Computed values

B2 IrAl (-2.25% uniaxial strain along [001], other dimensions held) was studied in r2SCAN, where its mean distance to the closest neighbouring atom equals 2.573 angstrom, its minimum distance from Ir to its nearest neighbors equals 2.573 angstrom and its distance from iridium to the furthest atom in its first coordination sphere equals 2.573 angstrom.